the insertion of B(OH) into H3CH2Si-SnH3
functional: CCSD(T) at the basis limit
insertion barrier height: 43.26 kJ mol⁻¹
net energy change from reactants to products: -158.58 kJ mol⁻¹

(20-21) grain boundary in Ru with C at interstitial sites 1 and 2
functional: r²SCAN (on a learned potential's structure)
area-specific resistance: 0.855 fΩ m²